Computed values

C₁₀H₈BrNO₂S (P-1) by rVV10 (remark: doubtful) => orientationally averaged effective hole mass (harmonic average) 2.769 m₀
H₈N₂ClF (F-43m), pressure: 5 GPa by r²SCAN => orientationally averaged effective hole mass (harmonic average) 1.558 m₀
ordered CaAl₁.₅Ga₀.₅Te₄ (C2) by r²SCAN => orientationally averaged effective hole mass (harmonic average) 0.918 m₀
In5AlSb6 (Pm) by r²SCAN => orientationally averaged effective hole mass (harmonic average) 0.055 m₀
C₁₀H₁₀Br₂N₂ (P-1), pressure: 3 GPa by rVV10 (remark: doubtful) => orientationally averaged effective hole mass (harmonic average) 2.232 m₀
C₁₂H₁₀P₂Te₂ (P1) by rVV10 (remark: doubtful: it relaxed to a cell whose proportions differ from the given one's by over 8%) => orientationally averaged effective hole mass (harmonic average) 0.967 m₀
ordered Rb₀.₅Li₀.₅HBrCl (C2), +2.4% strain applied along the [010] axis by LDA => orientationally averaged effective hole mass (harmonic average) 1.886 m₀
CH7P7S4 (Pc) by LDA => orientationally averaged effective hole mass (harmonic average) 3.202 m₀
C₅H₃ClN₂O₂ (P1), pressure: 4 GPa by TASK (remark: doubtful) => orientationally averaged effective hole mass (harmonic average) 1.778 m₀
SrAuTeF (P4/nmm) by LDA => orientationally averaged effective hole mass (harmonic average) 0.296 m₀
Mg₂CdI₆ (C2/m) by r²SCAN+D3(BJ) (remark: doubtful) => orientationally averaged effective hole mass (harmonic average) 0.758 m₀
BaZrPbO5 (C2/c), +0.5% biaxial strain in the (100) plane by GGA-PBEsol => orientationally averaged effective hole mass (harmonic average) 0.680 m₀, ΔE vs. the undeformed cell 0.338 meV atom⁻¹, half-trace of the in-plane stress tensor (compression negative) 0.960 GPa